Q: What does PBEsol + Boltzmann transport with a constant relaxation time give for TiRuSi (Pnma) (at the r2SCAN equilibrium geometry, lattice constants ordered b < a < c) (remark: the same calculation in r2SCAN missed its lab check on Hall coefficients for a constant mean free path; the mean Hall coefficient's sign depends on the scattering that is assumed)?
A: The ordinary low-field Hall coefficient R$_{H}$ for B ∥ a at 295 K (negative for electrons) is 15.4 ×10⁻¹⁰ m³/C, the ordinary R$_{H}$ at 295 K (H ∥ b, low-field limit, negative if electron-like) is -7.09 ×10⁻¹⁰ m³/C, the ordinary Hall resistivity per unit field ρ$_{H}$/B at 295 K for weak B along c (negative for electron-like conduction) is -5.10 ×10⁻¹⁰ m³/C and the ordinary R$_{H}$ at 295 K (low-field limit, directional average, negative if electron-like) is 1.07 ×10⁻¹⁰ m³/C.

Task: estimate the scalar-relativistic r2SCAN result for the Te–La pair (neutral atoms, isolated) (lowest-energy electronic state found).
Answer: HOMO level at 0.8 Å separation -3.84 eV, HOMO level at 0.9 Å separation -3.65 eV, HOMO level at 1 Å separation -3.16 eV, HOMO level at 1.1 Å separation -2.92 eV, HOMO level at 1.2 Å separation -2.16 eV and HOMO level at 1.3 Å separation -2.81 eV

Task: estimate the r2SCAN+rVV10 result for the reaction Ga(C2H5)2* → GaH(C2H5)* + C2H4(g) (β-hydride elimination; the group's β H atom goes to the Ga atom that bore the alkyl) at the two atoms of one dimer (Si-Ga(C2H5)2 and Si-H) on otherwise hydrogen-covered, 2×1-reconstructed (001) surface of silicon (A$_{cell}$ = 2.36 nm²) (remark: its k-points omit Γ, so the gap may be too wide; the saddle covers only part of the step).
Answer: calculated HOMO–LUMO gap of the thin slab at the TS (including surface states) 1.96 eV

Q: What does r2SCAN+rVV10 give for the reaction [C2H3O2]* + Ru(tmm)(CO)3 → [C2H3O2]Ru(tmm)(CO)2* + CO (Ru(tmm)(CO)3 = tricarbonyl(trimethylenemethane)ruthenium) at a full inhibitor layer of acetic acid (bound by AcOH → C2H3O2* + ½ H2; 7.4 per nm²) on bare W(110) (1.48 nm² cell) (remark: an unconfirmed saddle)?
A: The net Bader charge of the reacting O atom at the TS is -1.24 e, the net Bader charge of the reacting Ru atom at the TS is 0.87 e and the net Bader charge of the reacting C atom at the TS is 1.14 e.

Task: estimate the HSE06-D3(BJ)//r2SCAN+rVV10 result for the ligand transfer F* + Si(CH3)4 → CH3* + SiF(CH3)3, which hands CH3 to a top Hf atom (originally bonded to 6 F) on HfF$_{4}$(100) (1.52 nm² slab cell) (remark: r2SCAN+rVV10 missed its lab check on barriers).
Answer: barrier height measured from the adsorbed state 1.48 eV, relative energy of the transition state, with the separated reactants as zero 0.91 eV, backward barrier from the adsorbed product state 1.22 eV and overall barrier including desorption (largest rise from any state to a later one) 1.48 eV

Task: estimate the ωB97X-D3(BJ) result for gaseous CoHCpCl(CO) (remark: a species has a lower, rearranged form).
Answer: molecular dipole moment 5.25 D

Q: What does HSE06 (partly with r2SCAN force constants) + T-matrix and Boltzmann transport give for the Cr$_\text{B}$ defect in cubic boron monophosphide (charge state 0, 3 unpaired spins, defect concentration 1e20 cm⁻³) (remark: the same calculation in r2SCAN missed its lab check; leaves out scattering by the defect's spin or reorientation; rough, as its electronic state depends on the k-points; rough, as an atom is too loosely held to be harmonic)?
A: The average inverse phonon lifetime due to defects at 1.5 THz is 44 ns⁻¹, the average inverse phonon lifetime due to defects at 2 THz is 22 ns⁻¹, the average inverse phonon lifetime due to defects at 3 THz is 19 ns⁻¹, the average inverse phonon lifetime due to defects at 4 THz is 130 ns⁻¹, the average inverse phonon lifetime due to defects at 6 THz is 190 ns⁻¹ and the average inverse phonon lifetime due to defects at 8 THz is 180 ns⁻¹.

Task: estimate the r2SCAN+rVV10 result for Mo(CO)6 adsorbed on a full inhibitor layer of butanethiol (bound by BuSH → C4H9S* + ½ H2; 5.9 per nm²), less one molecule per cell, on bare Mo(110) (1.54 nm² cell) (remark: not checked against measurements).
Answer: molecular adsorption energy (negative if bound) -0.51 eV

Q: What does PBEsol give for the In$_\text{Ti}$ defect in titanium disilicide (Fddd) (a < b < c axis setting) (remark: not checked against measurements)?
A: The defect formation energy relative to the lowest-energy In site at the Ti-rich limit where a native defect becomes spontaneous is 3.33 eV, the defect formation energy relative to the lowest-energy In site at the Si-rich limit where a native defect becomes spontaneous is 0.00 eV and the defect formation energy relative to the lowest-energy In site, with chemical potentials halfway between their extremes is 0.68 eV.

Task: estimate the transition-state theory on rev-vdW-DF2//r2SCAN+rVV10 result for the reaction O-[C3H7Cl2Si]* + HfCp(NMe2)3 → O-Hf(C5H5)(NMe2)2* + [C3H7Cl2Si]NMe2* (HfCp(NMe2)3 = (cyclopentadienyl)tris(dimethylamido)hafnium) at a full inhibitor layer of trichloro(propyl)silane (bound by Si(nPr)Cl3 + H* → SiC3H7Cl2* + HCl; 2.5 per nm²), less one molecule per cell, on amorphous HfO$_{2}$ with 6.7 OH per 100 Å² of surface (1.19 nm² surface unit cell, gas-phase pressure of 10 Pa) (remark: not checked against measurements; one patch of a glass that a learned potential made; with estimated vibrations).
Answer: log10 k$_{fwd}$ (k$_{fwd}$ in s⁻¹, adsorbed reactant) at 250 °C -13.3

Q: What does r2SCAN give for the O-site F dopant in amorphous InGaZnO (In/Ga/Zn = 5/1/3) (mean over sites, Fermi level at the conduction band minimum, against ½F$_{2}$ and ½O$_{2}$) (remark: a learned potential made the glass; not checked against measurements; some sites trap no further electrons; some of its traps are shallow in r2SCAN, and may ionise in a larger cell)?
A: The ΔE$_{f}$ (charge -1) is 1.00 eV.

Task: estimate the r2SCAN+rVV10 result for wurtzite AlN with Cr on 41.7% of the cation sites (stress-free, one quasi-random Al28Cr20N48 cell) (remark: the same calculation in HSE06 missed its lab check; an electronic state is unsure; a structure has almost no gap, so the k-mesh may be too coarse).
Answer: calculated band gap (counting any defect levels) 0.02 eV

Q: What does r2SCAN give for Al-substituting Mn at the [001] symmetric tilt Σ5 (310) grain boundary in CsCl-type RuAl (replacing aluminum 3.2 Å from the grain-boundary plane, one solute atom for every 0.84 nm²) (remark: not checked against measurements)?
A: The solute segregation energy, referenced to a substitutional site in bulk RuAl (negative values favour segregation) is 0.07 eV.

Q: What does transition-state theory on ωB97M-V//r2SCAN+rVV10 give for the reaction O-H* + Ru(dmpd)2 → O-Ru(dmpd)* + Hdmpd (Ru(dmpd)2 = bis(2,4-dimethylpentadienyl)ruthenium) on hydroxylated m-ZrO$_{2}$(-111) surface (4.5 bridging OH/nm²) (1.33 nm² surface unit cell, gas-phase pressure of 10 Pa) (remark: r2SCAN+rVV10 missed its lab check on sticking probabilities; an upper limit)?
A: The common logarithm of the net per-site reaction rate in s⁻¹ at 150 °C, competition from other reactions ignored is -6.2, the common logarithm of the net per-site reaction rate in s⁻¹ at 250 °C, competition from other reactions ignored is -5.1, the common logarithm of the net per-site reaction rate in s⁻¹ at 350 °C, competition from other reactions ignored is -4.5 and the common logarithm of the net per-site reaction rate in s⁻¹ at 450 °C, competition from other reactions ignored is -4.1.

Q: What does r2SCAN-D4//ωB97X-D3(BJ) give for the gas-phase dissociative electron attachment e⁻ + Co(allyl)(CO)2 → Co(allyl)(CO)⁻ + CO (remark: not checked against measurements; the double hybrid and the other functionals disagree)?
A: The thermodynamic threshold (T = 0 K) is 0.90 eV.

Q: What does r2SCAN+rVV10 give for initially bare anatase TiO2(101), after replacing 2.6 O per nm² by 2 Br each (1.16 nm² cell)?
A: The initial-state mean Bader charge of the surface titanium atoms that go on to bond 1 added Br is 2.31 e, the mean Bader charge of surface Ti bonded to 1 added Br, after modification is 2.27 e, the mean Ti–O back-bond length before modification, for back bonds that stay intact, surface Ti bonded to 1 of the added Br is 1.950 angstrom and the mean d(Ti–O) of intact back bonds, post-modification, surface Ti with 1 added Br is 1.945 angstrom.

Q: What does B2GP-PLYP-D3(BJ)//ωB97X-D3(BJ) give for gaseous GeHF3 (name: trifluorogermane)?
A: The vertical ionization energy is 14.30 eV.

Q: What does r2SCAN give for a Zn atom (with a share of the trapped electrons; neighbours O at 1.92, 1.96 and 1.98 Å; nearest metal Ga at 2.41 Å; 2.19 Å from the defect) at interstitial H (charge -1; as a hydroxyl; nearest metals Zn at 2.2 Å, Zn at 2.4 Å, Zn at 2.4 Å, Ga at 2.6 Å and In at 2.9 Å) in amorphous 1:1:4 indium-gallium-zinc oxide (remark: not checked against measurements; a learned potential made the glass; it may ionize in a larger cell; metals trap two of the electrons, and in HSE06 such forms are almost never as stable as charge +1; without the cell's charged background, about 0.2 eV higher per unit of positive charge; with the core hole its sign may differ)?
A: The Zn 1s binding energy shift without final-state effects, relative to the Zn average in the defect-free film is 0.12 eV and the Zn 1s BE shift (initial state only, same atom, defective minus pristine) is 0.15 eV.

Task: estimate the r2SCAN result for diffusion of the Co vacancy along the coincidence interface of Si-terminated CoSi2(111) with bcc Ta(110) (5:8 surface cells in registry, relative rotation 24.7°, tantalum strained by 0.5% and -1.5%) (remark: this method missed its lab check; an idealized interface).
Answer: migration barrier along [-101] 2.98 eV, migration barrier along [1-21] 2.98 eV, migration barrier along the easiest direction, referenced to bulk 0.35 eV and migration barrier in the easiest direction minus the bulk's, plus the segregation energy -0.73 eV

Q: What does HSE06 on r2SCAN geometries give for a Ga atom (bonded to 6 O at 1.92 to 2.09 Å) in InGaZnO$_{4}$ in the amorphous phase (melt-quench model no. 4, without defects) (remark: such values missed their lab check; a learned potential made the glass)?
A: The ⁷¹Ga quadrupolar coupling constant C_Q is 14.0 MHz.

Task: estimate the r2SCAN result for an In atom (bonded to 5 O; to 6 O without the defect; 3.19 Å from the defect) at an O vacancy (charge 0; the missing O was bonded to 3 In and 1 Zn; nearest metals In at 1.2 Å, Zn at 2.1 Å, In at 2.3 Å, In at 3.1 Å and In at 3.2 Å) in a-InZnO (In:Zn = 1:2) (remark: not checked against measurements; a learned potential made the glass; the structure isn't a minimum in HSE06; with the core hole its sign may differ).
Answer: In 1s binding energy shift without final-state effects, relative to the In average in the defect-free film 0.01 eV and In 1s BE shift (initial state only, same atom, defective minus pristine) -0.01 eV

Task: estimate the transition-state theory on rev-vdW-DF2//r2SCAN+rVV10 result for tetrakis(dimethylamido)titanium adsorbed on bare copper(111) (in-plane cell area 0.88 nm²) (remark: this method missed its lab check on desorption; crowded by its periodic images).
Answer: log10 k$_{des}$ (k$_{des}$ in s⁻¹) for desorption of the intact molecule at 150 °C 11.0

Task: estimate the TASK on r2SCAN geometries result for heavily doped SiGe (F-43m) with 1.56% substitution of Si by Bi ([Bi] = 3.7×10²⁰ cm⁻³) (non-SOC calculation, ordered alloy host at its undoped r2SCAN lattice constants, periodic neutral impurity array) (remark: not checked against measurements).
Answer: shift of the valence band maximum on doping, referenced to the host atomic cores -0.013 eV, spectral weight retained by the valence band edge 99 %, Bi character of the VBM 1.4 %, shift of the conduction band minimum on doping, referenced to the host atomic cores -0.058 eV, unfolded spectral weight of the conduction band minimum 87 % and fraction of the conduction band edge state on bismuth 4.4 %

Task: estimate the r2SCAN+rVV10 result for polar orthorhombic (Pca21) Hf0.5Zr0.5O2 with W on 6.25% of the cation sites and compensating vacancies on 3.12% of the cation sites (stress-free, one quasi-random Zr15Hf14W2O64 cell, single domain, axis 1 the long one and 3 along the polarization as counted from fluorite) (remark: not checked against measurements).
Answer: piezoelectric strain coefficient d$_{33}$ -3.0 pm/V, piezoelectric strain coefficient d$_{31}$ -6.1 pm/V, piezoelectric strain coefficient d$_{32}$ -2.0 pm/V, piezoelectric strain coefficient d$_{15}$ -4.4 pm/V, piezoelectric strain coefficient d$_{24}$ 6.4 pm/V and d$_{33}$,f of a substrate-clamped film along the c axis -5.18 pm/V